First-principles data

Q: What does hybrid DFT (HSE06) give for the (11-20) surface of HgIn4As4Se (R3m) (4.3 Å film)?
A: The computed min. direct gap is 2.345 eV.

Task: estimate the DFT-LDA result for GaBNP (C2/m).
Answer: computed min. direct gap 1.758 eV